Q: What does HSE06 on r²SCAN geometries give for a Zn atom (bonded to 4 O; 3.69 Å from the defect) at an O vacancy (charge 0; the missing O was bonded to 2 In, 1 Ga and 1 Zn; nearest metals Ga at 1.5 Å, Zn at 2.2 Å, In at 2.3 Å, In at 2.8 Å and Ga at 3.3 Å) in amorphous InGaZnO4 cooled from the melt at 270 K/ps (remark: such values missed their lab check; a learned potential made the glass)?
A: The QCC C_Q for Zn-67 is 24.6 MHz.

Task: estimate the r²SCAN result for a Zn atom (bonded to 5 O; to 4 O without the defect; 2.43 Å from the defect) at interstitial H (charge +1; as a hydroxyl; nearest metals Zn at 2.3 Å, Zn at 2.4 Å, Zn at 2.4 Å, Zn at 2.6 Å and Zn at 2.7 Å) in amorphous 1:1:4 indium-gallium-zinc oxide (remark: such values missed their lab check; a learned potential made the glass; includes a lasting rearrangement of the glass).
Answer: QCC C_Q for Zn-67 -12.4 MHz and η (EFG) 0.85

Task: estimate the LAK on r²SCAN geometries result for a Zn atom (bonded to 4 O; 3.56 Å from the defect) at an O vacancy (charge +2; the missing O was bonded to 2 Ga and 2 Zn; nearest metals Zn at 2.4 Å, Ga at 2.4 Å, Zn at 2.5 Å, Ga at 3.0 Å and Zn at 3.1 Å) in amorphous In-Ga-Zn oxide (In:Ga:Zn = 1:3:6) (remark: such values missed their lab check; a learned potential made the glass; the sign means little, as η is near 1).
Answer: QCC C_Q for Zn-67 21.0 MHz

Task: estimate the HSE06 on r²SCAN geometries result for a Zn atom (neighbours O at 1.85, 1.98 and 2.03 Å; H at 1.69 Å; nearest metal Zn at 2.83 Å; 1.69 Å from the defect) at an O vacancy holding two H (charge +2; as one H on metal and a hydroxyl; the missing O was bonded to 2 In and 2 Zn; nearest metals Zn at 2.0 Å, In at 2.1 Å, In at 2.6 Å, Zn at 3.0 Å and Zn at 3.0 Å) in a-In-Zn-O (cation ratio In:Zn = 1:2) (remark: such values missed their lab check; a learned potential made the glass).
Answer: QCC C_Q for Zn-67 -21.8 MHz and η (EFG) 0.74

Task: estimate the HSE06 on r²SCAN geometries result for a Zn atom (bonded to 4 O; 3.98 Å from the defect) at interstitial H (charge -1; as H on metal; nearest metals Zn at 1.7 Å, Zn at 1.8 Å, Zn at 2.5 Å, Zn at 2.6 Å and Zn at 3.0 Å) in a-In-Zn-O (cation ratio In:Zn = 1:3) (remark: such values missed their lab check; a learned potential made the glass; usually not the lowest form at this charge; includes a lasting rearrangement of the glass).
Answer: QCC C_Q for Zn-67 -27.4 MHz

Task: estimate the LAK on r²SCAN geometries result for a Zn atom (bonded to 6 O; 2.50 Å from the defect) at interstitial H (charge -1; as a hydroxyl; nearest metals Zn at 2.5 Å, Zn at 2.5 Å, Zn at 2.6 Å, In at 2.7 Å and In at 2.7 Å) in amorphous 2:1:3 indium-gallium-zinc oxide (remark: such values missed their lab check; a learned potential made the glass; metals trap two of the electrons, and in HSE06 such forms are almost never as stable as charge +1; includes a lasting rearrangement of the glass).
Answer: QCC C_Q for Zn-67 -11.5 MHz

Q: What does r²SCAN give for a Zn atom (bonded to 5 O; 3.70 Å from the defect) at an O vacancy holding one H (charge -1; as H on metal; the missing O was bonded to 1 Ga and 3 Zn; nearest metals Ga at 1.5 Å, Zn at 1.7 Å, Zn at 1.8 Å, Zn at 2.0 Å and Ga at 3.3 Å) in amorphous Ga-Zn oxide (Ga:Zn = 1:1) (remark: such values missed their lab check; a learned potential made the glass; metals trap two of the electrons, and in HSE06 such forms are almost never as stable as charge +1)?
A: The QCC C_Q for Zn-67 is -18.0 MHz and the η (EFG) is 0.32.

Q: What does r²SCAN give for a Zn atom (bonded to 4 O; 3.53 Å from the defect) at interstitial H (charge -1; as H on metal; nearest metals Zn at 1.7 Å, In at 1.9 Å, Ga at 2.9 Å, Zn at 3.4 Å and Zn at 3.5 Å) in amorphous 1:1:2 indium-gallium-zinc oxide (remark: such values missed their lab check; a learned potential made the glass; usually not the lowest form at this charge)?
A: The QCC C_Q for Zn-67 is -12.7 MHz and the η (EFG) is 0.80.

Task: estimate the HSE06 on r²SCAN geometries result for a Zn atom (bonded to 4 O; 3.21 Å from the defect) at an O vacancy (charge +2; the missing O was bonded to 3 In and 1 Ga; nearest metals Ga at 2.2 Å, In at 2.3 Å, In at 2.4 Å, In at 2.5 Å and Zn at 3.2 Å) in amorphous In-Ga-Zn oxide (In:Ga:Zn = 3:1:2) (remark: such values missed their lab check; a learned potential made the glass).
Answer: QCC C_Q for Zn-67 20.1 MHz

Q: What does r²SCAN give for a Zn atom (neighbours O at 1.89, 1.99 and 2.08 Å; H at 1.56 Å; nearest metal Zn at 2.80 Å; 1.56 Å from the defect) at an O vacancy holding one H (charge -1; as H on metal; the missing O was bonded to 4 Zn; nearest metals Zn at 1.7 Å, Zn at 2.1 Å, Zn at 2.2 Å, Zn at 2.7 Å and Ga at 3.1 Å) in amorphous Ga-Zn oxide (Ga:Zn = 1:5) (remark: such values missed their lab check; a learned potential made the glass; it may ionize in a larger cell; metals trap two of the electrons, and in HSE06 such forms are almost never as stable as charge +1)?
A: The QCC C_Q for Zn-67 is -25.5 MHz and the η (EFG) is 0.40.

Q: What does r²SCAN give for a Zn atom (bonded to 4 O at 1.91 to 2.18 Å) in amorphous 5:1:6 indium-gallium-zinc oxide (defect-free, melt-quenched sample 1) (remark: such values missed their lab check; a learned potential made the glass; the sign means little, as η is near 1)?
A: The QCC C_Q for Zn-67 is -22.9 MHz and the η (EFG) is 0.95.

Task: estimate the r²SCAN result for a Zn atom (bonded to 4 O; 2.95 Å from the defect) at an O vacancy holding one H (charge +1; as H on metal; the missing O was bonded to 2 In, 1 Ga and 1 Zn; nearest metals In at 2.1 Å, Zn at 2.2 Å, In at 2.2 Å, Ga at 2.5 Å and Zn at 3.0 Å) in amorphous 2:1:1 indium-gallium-zinc oxide (remark: such values missed their lab check; a learned potential made the glass).
Answer: QCC C_Q for Zn-67 22.8 MHz and η (EFG) 0.74

Task: estimate the LAK on r²SCAN geometries result for a Zn atom (neighbours O at 2.01, 2.04, 2.05, 2.19 and 2.33 Å; nearest metal Zn at 2.93 Å; 2.93 Å from the defect) at interstitial H (charge +1; as a hydroxyl; nearest metals Ga at 2.4 Å, Zn at 2.5 Å, Zn at 2.8 Å, Zn at 2.9 Å and Zn at 2.9 Å) in amorphous 1:3:2 indium-gallium-zinc oxide (remark: such values missed their lab check; a learned potential made the glass).
Answer: QCC C_Q for Zn-67 27.0 MHz and η (EFG) 0.62

Q: What does LAK on r²SCAN geometries give for a Zn atom (bonded to 5 O; 3.86 Å from the defect) at interstitial H (charge -1; as H on metal; nearest metals Zn at 1.7 Å, Zn at 1.8 Å, In at 2.2 Å, Zn at 3.3 Å and Zn at 3.3 Å) in a-In-Zn-O (cation ratio In:Zn = 1:1) (remark: such values missed their lab check; a learned potential made the glass; usually not the lowest form at this charge; includes a lasting rearrangement of the glass)?
A: The QCC C_Q for Zn-67 is -18.3 MHz.

Task: estimate the HSE06 on r²SCAN geometries result for a Zn atom (bonded to 4 O at 1.94 to 2.02 Å) (the 2nd highest in coupling of 3 such) in a-Ga-Zn-O (cation ratio Ga:Zn = 1:2) (defect-free, melt-quenched sample 2) (remark: such values missed their lab check; a learned potential made the glass).
Answer: QCC C_Q for Zn-67 -6.1 MHz

Task: estimate the LAK on r²SCAN geometries result for a Zn atom (bonded to 5 O; 3.43 Å from the defect) at interstitial H (charge +1; as a hydroxyl; nearest metals Ga at 2.4 Å, In at 2.4 Å, Zn at 2.5 Å, Ga at 2.6 Å and Ga at 2.9 Å) in amorphous 2:3:1 indium-gallium-zinc oxide (remark: such values missed their lab check; a learned potential made the glass).
Answer: QCC C_Q for Zn-67 20.1 MHz

Q: What does r²SCAN give for a Zn atom (bonded to 4 O; 2.05 Å from the defect) at an O vacancy (charge +2; the missing O was bonded to 2 In, 1 Ga and 1 Zn; nearest metals Zn at 2.0 Å, Ga at 2.4 Å, In at 2.4 Å, In at 2.4 Å and Zn at 3.2 Å) in amorphous 2:1:2 indium-gallium-zinc oxide (remark: such values missed their lab check; a learned potential made the glass; includes a lasting rearrangement of the glass)?
A: The QCC C_Q for Zn-67 is 30.4 MHz and the η (EFG) is 0.63.

Task: estimate the r²SCAN result for a Zn atom (bonded to 5 O at 1.96 to 2.47 Å) in amorphous In-Ga-Zn oxide (In:Ga:Zn = 4:2:3) (defect-free, quenched sample 6) (remark: such values missed their lab check; a learned potential made the glass).
Answer: QCC C_Q for Zn-67 12.6 MHz and η (EFG) 0.69

Q: What does LAK on r²SCAN geometries give for a Zn atom (bonded to 5 O; 3.76 Å from the defect) at an O vacancy (charge 0; the missing O was bonded to 1 In and 2 Ga; nearest metals Ga at 1.6 Å, Ga at 1.7 Å, In at 2.0 Å, Ga at 3.0 Å and Ga at 3.3 Å) in amorphous In-Ga-Zn oxide (In:Ga:Zn = 1:4:1) (remark: such values missed their lab check; a learned potential made the glass; the sign means little, as η is near 1)?
A: The QCC C_Q for Zn-67 is -27.0 MHz.